At the HSE12s level, cubic Pd3In (No. 221) shows an average DOS within approximately ±0.4 eV of the Fermi level of 0.471 states/eV per atom.